the reaction Ir(EtCp)(cod)(g) + AlH3(N(CH3)3)(g) → IrAl(s) + cyclo[C(CHCH3)CHCHCHCH](g) + 5 C2H4(g) + HCN(g) + 2 H2(g) (cod: 1,5-cyclooctadiene) was studied in rev-vdW-DF2 (remark: this method missed its lab check, putting depositions too far uphill), where its electronic contribution to the reaction energy equals 3.41 eV, its free energy change of the reaction at 200 °C, 1 bar of each gas equals -2.71 eV, its free energy change of the reaction at 300 °C, 1 bar of each gas equals -3.85 eV and its free energy change of the reaction at 400 °C, 1 bar of each gas equals -4.98 eV.
Ru in an interstitial position (Ru_{i}) in monoclinic hafnium oxide (most stable geometry for each charge state) was studied in HSE06 (remark: the spin is unsure; the supercell may bias an open shell's anisotropy; not checked against measurements), where its hydrostatic strain-induced shift in formation energy for charge state q = +2 at ΔV/V = -1.5%, with EF at the valence band maximum equals 174 meV, its hydrostatic strain-induced shift in formation energy for charge state q = +2 at ΔV/V = +1.5%, with EF at the valence band maximum equals -200 meV, its formation energy at -2% (001) biaxial strain relative to the unstrained crystal, charge state +2, Fermi level at the valence band maximum equals 306 meV, its formation energy at +2% (001) biaxial strain relative to the unstrained crystal, charge state +2, Fermi level at the valence band maximum equals -347 meV, its change in defect formation energy at -1% strain under uniaxial stress along [100], charge state +2, Fermi level at the VBM equals 33 meV and its change in defect formation energy at +1% strain under uniaxial stress along [100], charge state +2, Fermi level at the VBM equals -39 meV.
The reaction MoO2Cl2 → MoO2Cl* + Cl* (dissociative adsorption) on bare rutile SnO2(110) (1.29 nm² cell) was studied in HSE06-D3(BJ)//r²SCAN+rVV10 (remark: not checked against measurements; sensitive to the slab's thickness), where its adsorption energy before reaction (negative if bound) equals -2.13 eV, its E_rxn (product vs. separated reactants) equals -2.67 eV and its reaction energy ΔE, separated reactants → product, at the most favorable site found equals -3.41 eV.
Within scalar-relativistic r²SCAN, an isolated neutral S–Co atom pair (vs. Ecm, classical scattering on the repulsive part of V(r), lowest state found) (remark: not checked against measurements) is found to have a transport cross-section σtr at E = 100 eV of 2.84 Å², a transport cross-section σtr at E = 300 eV of 1.75 Å², a transport cross-section σtr at E = 1000 eV of 0.909 Å² and a transport cross-section σtr at E = 3000 eV of 0.426 Å².
the reaction cyclo[CH2CHCHCHCHCH]* → C6H6* + H* on Rh(111) was studied in rev-vdW-DF2 (remark: not checked against measurements), where its surface reaction energy ΔE, each adsorbate in its own cell equals -0.60 eV.
an isolated Mo adatom at an Ge-alloyed close-packed step edge on Mo(110) (Ge in alternate edge sites) was studied in r²SCAN+rVV10 (remark: the adatom is metastable, as it's lower once it enters or rearranges the surface; the slab's magnetism may be an artefact; the added element's arrangement is assumed), where its adsorption energy difference between the foot of the step and the terrace (step minus terrace, negative if the step is favored) equals -0.375 eV.
The reaction O-H* + Ru(cymene)(chd) → O-Ru(cymene)(chd·H)* (Ru(cymene)(chd) = (1,3-cyclohexadiene)(p-cymene)ruthenium) at a full inhibitor layer of acetic acid (bound by AcOH + OH* → C2H3O2* + H2O; 3.4 per nm²) on a-SiO2 with a surface OH coverage of 4.1 per nm² (lateral cell area 1.45 nm², under 10 Pa of gas) was studied in transition-state theory on optB88-vdW//r²SCAN+rVV10 (remark: not checked against measurements; a spectator ligand has slipped on or left its metal; no saddle was found; one patch of a glass that a learned potential made; the product can fall back, so it assumes a further step that takes 1 s; the products lie above the transition state; the slab has a lower form; with estimated vibrations), where its log10(r_net / s⁻¹) per site at 150 °C, competing reactions neglected equals -24.8, its log10(r_net / s⁻¹) per site at 250 °C, competing reactions neglected equals -23.2 and its log10(r_net / s⁻¹) per site at 350 °C, competing reactions neglected equals -22.1.
The reaction TiCl4 → TiCl3* + Cl* at a full inhibitor layer of bis(dimethylamino)dimethylsilane (bound by SiMe2(NMe2)2 → SiC6H17N2* + ½ H2; 1.9 per nm²) on Ru(0001) (clean surface) (1.57 nm² periodic slab model) was studied in r²SCAN+rVV10 (remark: the inhibitors move aside, over an unknown barrier), where its Bader charge on the reacting Ru atom in the transition state equals -0.06 e, its Bader charge on the reacting Ti atom in the transition state equals 1.63 e and its Bader charge on the reacting Cl atom in the transition state equals -0.56 e.
non-polar orthorhombic (Pbcn) HfO2 with Ba on 3.12% of the cation sites and compensating vacancies on 1.56% of the O sites (clamped to the polar phase's (001) plane at -2% biaxial strain, in its own lowest orientation, one quasi-random Hf31BaO63 cell) was studied in r²SCAN+rVV10, where its effective coordination number of Ba equals 6.1, its average bond length of Ba equals 2.578 angstrom, its effective coordination number of Hf equals 5.7, its average bond length of Hf equals 2.072 angstrom, its effective coordination number of O equals 2.8 and its average bond length of O equals 2.073 angstrom.
the first intermediate in the aqueous cleavage of the Ge-Sn bond of GeF3-SnH3 (a cluster model of GeSn) by F⁻ (3 further explicit waters, etchant at 1 mol/L, associative path; at this point: adduct) was studied in B3LYP-D4/C-PCM, where its Ge–Sn(leaving group) distance equals 2.632 angstrom.
a single F-for-O substitution in an amorphous oxide with cation composition In:Ga:Zn = 2:1:2 (site-averaged, Fermi level at the conduction band minimum (n-type limit), ½F2 and ½O2 references) was studied in HISS (remark: a learned potential made the glass; not checked against measurements; some sites trap no further electrons; some of its traps are shallow in r2SCAN, and may ionise in a larger cell), where its formation energy in charge state -1 equals 0.65 eV.
A Fe atom occupying an Al lattice site (Fe_{Al}) in corundum (alumina) (charge +2, spin 3/2, about C3 symmetry, nucleus: Al with 6 O at 1.85 to 1.95 Å, 3.3 Å from the atom with the most spin, mean of 3 alike) was studied in DD-PBE0 on HSE06 geometries, where its ²⁷Al quadrupolar coupling constant equals 3.77 MHz and its integrated spin magnetization in the atom's Voronoi volume equals 0.003 electrons.
Within r²SCAN+rVV10, RuCp2 adsorbed on amorphous Si3N4 with 4.3 NH2 and 4.3 NH per nm² (coverage 0.86 per nm², intact) (remark: not checked against measurements; one small patch, and a learned potential made the glass; the surface is metastable, as it has a lower form) is found to have an adsorption energy (negative if bound) of -0.79 eV.
Within HSE06, polar orthorhombic Hf0.25Zr0.75O2 (space group 29) with cation-site Gd at 12.5% and compensating O vacancies on 3.12% of the O sublattice (fully relaxed, single Zr21Hf7Gd4O62 SQS) (remark: not checked against measurements; the polar phase is strongly distorted; a more distorted form of the stress-free polar phase is lower) is found to have a mean optical dielectric constant of 4.49.
The band of the umbrella of CH3 bonded to N (3 modes per cell) at the reacting site after the step O-H* + Hf(NEtMe)4 → O-Hf(NEtMe)3* + HNEtMe on (2×1)-reconstructed Si(100) surface with each dimer capped by one OH and one H and all OH on the same side of the row (slab model with a cell area of 1.2 nm²) was studied in r²SCAN+rVV10 (remark: the product may have lower forms), where its harmonic freq. (intensity-weighted avg.) equals 1437 1/cm and its harmonic wavenumber after deuteration (H → D) equals 1107 1/cm.
Within CCSD(T)//ωB97X-D3(BJ), the gas-phase dissociative ionization e⁻ + HfClBr → HfCl⁺ + Br + 2 e⁻ (remark: not checked against measurements) is found to have a 0 K thermochemical limit for the reaction of 11.53 eV.
Within ωB97X-D3(BJ), the gas-phase oxidative addition Ru(tmm)(CO)2 + SiH4 → RuH(SiH3)(tmm)(CO)2 (tmm: trimethylenemethane) (remark: a species has a lower, rearranged form; the bond is only partly broken in the product) is found to have a q_Hirshfeld(Ru) in the product of 0.28 e.
the gas-phase dissociative ionization e⁻ + SnMe3(OSiMe3) → SnMe2(OSiMe3) + CH3⁺ + 2 e⁻ was studied in B2GP-PLYP-D3(BJ)//ωB97X-D3(BJ) (remark: not checked against measurements), where its 0 K thermochemical limit for the reaction equals 12.68 eV.
N2O adsorbed at the bare (100) facet of MgO (molecular adsorption, coverage 0.71 nm⁻²) was studied in r²SCAN+rVV10, where its net atoms-in-molecules (Bader) charge on the adsorbate equals -0.05 e and its E_vac(after adsorption) − E_vac(before adsorption) equals -0.10 eV.
Within r2SCAN, a-InGaZnO4:H_i (q = +1, O–H group with O–Ga = 2.02 Å, O–In = 2.28, 2.33 Å, H···O = 1.8 Å to the next O) (remark: a learned potential made the glass; this method's wavenumbers just missed their lab check) is found to have an ω(O-H), harmonic stretch of 3372 1/cm, an O–H bond distance of 0.983 angstrom and a QTAIM charge of H of 0.61 e.
Within ωB97X-D3(BJ), gaseous Fe(C2H4)(CO)3 (name: tricarbonyl(ethylene)iron) (remark: a ground state's spin is unsure) is found to have a zero point energy (ZPE) of 2.104 eV.
Within PBEsol, zinc blende AlN with Mg on 4.17% of the cation sites and V on 2.08% of the cation sites (stress-free, one quasi-random Al45Mg2VN48 cell) (remark: not checked against measurements) is found to have an energy relative to the wurtzite phase of 55.2 meV per formula unit.
The reaction RuO4 → RuO3* + O* at a full inhibitor layer of (dimethylamino)dimethyl(octyl)silane (bound by SiMe2(nOct)(NMe2) → SiC12H28N* + ½ H2; 1.3 per nm²) on bare Cu(111) (1.48 nm² cell, gas at 10 Pa) was studied in transition-state theory on r²SCAN+rVV10 (remark: not checked against measurements; the product can fall back, so it assumes a further step that takes 1 s; with estimated vibrations), where its log10(r_net / s⁻¹) per site at 150 °C, competing reactions neglected equals -9.1, its log10(r_net / s⁻¹) per site at 250 °C, competing reactions neglected equals -7.3 and its log10(r_net / s⁻¹) per site at 350 °C, competing reactions neglected equals -6.0.
Within transition-state theory on rev-vdW-DF2//r²SCAN+rVV10, (dimethylamino)trimethylsilane adsorbed on TiC (100), bare (1.21 nm² periodic slab model) (remark: not checked against measurements) is found to have an Arrhenius activation energy Ea,des for desorption of the intact molecule, T = 250 °C of 0.85 eV, a log10 of the rate constant for non-dissociative desorption in s⁻¹ at 150 °C of 9.0, a log10 of the rate constant for non-dissociative desorption in s⁻¹ at 250 °C of 11.0, a log10 of the rate constant for non-dissociative desorption in s⁻¹ at 350 °C of 12.2 and a log10 of the rate constant for non-dissociative desorption in s⁻¹ at 450 °C of 13.2.